Simulation summary

| Formula | Symmetry | Case | Theory | Indium-115 quadrupole coupling constant eQV_zz/h [MHz] | Local spin population from Voronoi analysis [electrons] |
|---|---|---|---|---|---|
| bixbyite In2O3 | Ia-3 | Mg on In's site next to Mo on In's site, charge +1, spin 1/2, on the In site with 6 O at a mean 2.18 Å and the In site with 6 O at a mean 2.19 Å, about C1 symmetry, nucleus: In with 6 O at 2.12 to 2.27 Å, 3.4 Å from the atom with the most spin | r²SCAN on HSE06 geometries | 118 | 0.011 |
| InGaZnO4 | P2/m | vanadium (V, which isn't a vacancy) on Ga's site, Ga and Zn ordered in rows, charge 0, spin 1, about Cs symmetry, nucleus: In with 6 O at 2.16 to 2.23 Å, 3.64 Å from the atom with the most spin | DD-PBE0 on HSE06 geometries | 190 | 0.002 |